{"formula": "w-aluminum nitride", "case": "Pd-on-Al substitution, spin state with total moment 1 μB for defect charge -2 and 0 μB for defect charge -3", "xc": "DD-r2SCAN", "remark": "such values missed their lab check", "emission bandwidth at 0 K for electron capture by a center of charge -2 [eV]": 0.41}
{"formula": "m-zirconium dioxide", "case": "Ti-on-Zr substitution, spin state with total moment 0 μB for defect charge 0 and 1 μB for defect charge -1", "xc": "DD-r2SCAN", "remark": "such values missed their lab check", "emission bandwidth at 0 K for electron capture by a center of charge 0 [eV]": 0.62}
{"formula": "monoclinic hafnia", "sg": "P21/c, No. 14", "case": "C–La defect pair (C_{O}–La_{Hf}), 4-fold Hf-coordinated O site, mean distance 2.20 Å, total magnetic moment 1 μB for q = 0 and 0 μB for q = -1", "xc": "hybrid DFT (HSE06)", "remark": "such values missed their lab check", "emission bandwidth at 0 K for electron capture by a center of charge 0 [eV]": 0.51}
{"formula": "diamond cubic Si", "sg": "Fd-3m", "case": "In on Si's site next to Te on Si's site, net spin 0 μB at charge +1 and 1 μB at charge 0", "xc": "HISS", "remark": "depends on the cell's size; such values missed their lab check", "luminescence band width at 0 K for capture of a hole by the defect with charge 0 [eV]": 0.06}
{"formula": "cubic cadmium telluride", "case": "Ru-on-Cd substitution, spin state with total moment 4 μB for defect charge 0 and 3 μB for defect charge -1", "xc": "HISS", "remark": "such values missed their lab check", "emission bandwidth at 0 K for electron capture by a center of charge 0 [eV]": 0.11, "luminescence band width at 0 K for capture of a hole by the defect with charge -1 [eV]": 0.11}
{"formula": "wurtzite gallium(III) nitride", "sg": "P63mc, No. 186", "case": "Ge–N defect pair (Ge_{Ga}–N_{i}), spin state with total moment 2 μB for defect charge +2 and 1 μB for defect charge +1", "xc": "DD-r2SCAN", "remark": "the pair isn't bound at some charges; such values missed their lab check", "emission bandwidth at 0 K for electron capture by a center of charge +2 [eV]": 0.51, "luminescence band width at 0 K for capture of a hole by the defect with charge +1 [eV]": 0.48}
{"formula": "HfSiO4", "sg": "I41/amd", "case": "Ge on Hf's site, net spin 1 μB at charge +1 and 0 μB at charge 0", "xc": "HISS", "remark": "such values missed their lab check", "emission bandwidth at 0 K for electron capture by a center of charge +1 [eV]": 0.64}
{"formula": "bromellite (beryllia)", "case": "Li-on-Be substitution, spin state with total moment 1 μB for defect charge 0 and 0 μB for defect charge -1", "xc": "DD-r2SCAN", "remark": "such values missed their lab check", "emission bandwidth at 0 K for electron capture by a center of charge 0 [eV]": 0.98}
{"formula": "cubic Y2O3", "sg": "Ia-3", "case": "Sb on Y's site, on the Y site with 6 O neighbours at a mean 2.28 Å, net spin 1 μB at charge -3 and 0 μB at charge -4", "xc": "DFT (r2SCAN)", "remark": "it has rearranged away from the named sites; one charge is never the lowest (negative U); the same atoms are lower as another defect; the host also self-traps holes; such values missed their lab check", "luminescence band width at 0 K for capture of a hole by the defect with charge -4 [eV]": 0.45}
{"formula": "C", "sg": "Fd-3m", "case": "Pt on C's site, net spin 0 μB at charge +2 and 1 μB at charge +1", "xc": "DD-r2SCAN", "remark": "such values missed their lab check", "emission bandwidth at 0 K for electron capture by a center of charge +2 [eV]": 0.21, "luminescence band width at 0 K for capture of a hole by the defect with charge +1 [eV]": 0.22}
{"formula": "β-silicon nitride", "case": "Al–Si defect pair (Al_{Si}–Si_{N}), 3-fold Si-coordinated N site, mean distance 1.73 Å, total magnetic moment 1 μB for q = +3 and 0 μB for q = +2, metastable configuration for q = +2", "xc": "DD-r2SCAN", "remark": "one charge is never the lowest (negative U); such values missed their lab check", "emission bandwidth at 0 K for electron capture by a center of charge +3 [eV]": 0.68}
{"formula": "zinc-blende gallium(III) phosphide", "sg": "F-43m, No. 216", "case": "interstitial H atom, spin state with total moment 1 μB for defect charge 0 and 0 μB for defect charge -1, metastable form of the defect at charge 0", "xc": "HISS", "remark": "one charge is never the lowest (negative U); such values missed their lab check", "emission bandwidth at 0 K for electron capture by a center of charge 0 [eV]": 0.14, "luminescence band width at 0 K for capture of a hole by the defect with charge -1 [eV]": 0.17}
{"formula": "monoclinic gallium(III) oxide", "case": "P-on-O substitution, 4-fold Ga-coordinated O site, mean distance 2.01 Å, total magnetic moment 1 μB for q = +4 and 0 μB for q = +3", "xc": "DD-r2SCAN", "remark": "it has rearranged away from the named sites; one charge is never the lowest (negative U); the same atoms are lower as another defect; an unsure charge correction; one vibration describes it poorly; the host also self-traps holes; such values missed their lab check", "luminescence band width at 0 K for capture of a hole by the defect with charge +3 [eV]": 0.44}
{"formula": "β-silicon carbide", "case": "Si self-interstitial, spin state with total moment 1 μB for defect charge +3 and 2 μB for defect charge +2", "xc": "hybrid DFT (HSE06)", "remark": "the spin is unsure; depends on the cell's size; such values missed their lab check", "emission bandwidth at 0 K for electron capture by a center of charge +3 [eV]": 0.26}
{"formula": "hexagonal lanthana", "case": "Sb-on-La substitution, spin state with total moment 1 μB for defect charge -1 and 0 μB for defect charge -2, metastable form of the defect at charge -2", "xc": "HISS", "remark": "one charge is never the lowest (negative U); the host also self-traps holes; such values missed their lab check", "luminescence band width at 0 K for capture of a hole by the defect with charge -2 [eV]": 0.46}
{"formula": "corundum (aluminum oxide)", "case": "Sn-on-Al substitution, spin state with total moment 0 μB for defect charge +1 and 1 μB for defect charge 0", "xc": "DD-r2SCAN", "remark": "one charge is never the lowest (negative U); such values missed their lab check", "emission bandwidth at 0 K for electron capture by a center of charge +1 [eV]": 0.75, "luminescence band width at 0 K for capture of a hole by the defect with charge 0 [eV]": 0.77}
{"formula": "zinc-blende SiGe", "case": "Ga–H defect pair (Ga_{Si}–H_{i}), chemically ordered alloy, total spin moment of 1 μ_B in the -1 charge state and 0 μ_B in the -2 charge state, with the -1 state in a metastable geometry", "xc": "HISS", "remark": "one charge is never the lowest (negative U); the pair isn't bound at some charges; such values missed their lab check", "emission bandwidth at 0 K for electron capture by a center of charge -1 [eV]": 0.18, "luminescence band width at 0 K for capture of a hole by the defect with charge -2 [eV]": 0.09}
{"formula": "HZO (HfZrO4)", "sg": "Pc, No. 7", "case": "W–H defect pair (W_{Hf}–H_{i}), spin state with total moment 1 μB for defect charge +2 and 2 μB for defect charge +1, metastable form of the defect at charge +2", "xc": "DD-r2SCAN", "remark": "the pair isn't bound at some charges; such values missed their lab check", "emission bandwidth at 0 K for electron capture by a center of charge +2 [eV]": 0.56}